PBEsol ΔSCF on r2SCAN+rVV10 geometries predicts that a surface Ru atom (bonded to 9 Ru, and to Hf of the adsorbate; level with the adsorbate-free surface's top heavy atom) beside intact adsorbed HfCp2Cl2 on bare Ru(0001) slab (0.99 nm⁻² coverage) (remark: its lab check passed, but had no case like this; partly dissociated, with a bond stretched by over 18%) has a Ru 3d5/2 BE shift from the substrate signal of -0.43 eV.